Computed values

Calculations on CaAuAs (I41md, tetragonal) with RPA@r2SCAN yield a structural energy difference relative to the P-6m2 form of 41.48 meV atom⁻¹.
With MACE-MPA-0 (machine-learned potential), we obtain for 1T-tantalum disulfide (remark: doubtful: it includes the strain energy of another functional's geometry) a structural energy difference relative to the P-6m2 form of 23.78 meV atom⁻¹.
Calculations on zirconium monotelluride (ZrTe) (P63mc, hexagonal) with rMS-RPBEl yield a structural energy difference relative to the P-6m2 form of 584.9 meV atom⁻¹.
Calculations on HfZrN2 (R-3m) with vdW-DF2 (remark: doubtful: it includes the strain energy of another functional's geometry) yield a structural energy difference relative to the P-6m2 form of -54.93 meV atom⁻¹.
With PBEsol+D3(BJ), we obtain for BaAuSn (P63/mmc, hexagonal) (remark: doubtful: it includes the strain energy of another functional's geometry) a structural energy difference relative to the P-6m2 form of 54.18 meV atom⁻¹.
Calculations on SrAuBi (P4/nmm, tetragonal) with r2SCAN+SOC (remark: doubtful: it includes the strain energy of another functional's geometry) yield a structural energy difference relative to the P-6m2 form of 79.81 meV atom⁻¹.
With LDA, we obtain for RbKHgSb (P-3m1) (remark: doubtful: it includes the strain energy of another functional's geometry) a structural energy difference relative to the P-6m2 form of -4.45 meV atom⁻¹.
Calculations on Mn2MoN (R-3m) with r²SCAN (remark: not the ground state; doubtful: it includes the strain energy of another functional's geometry) yield a structural energy difference relative to the P-6m2 form of -179.8 meV atom⁻¹.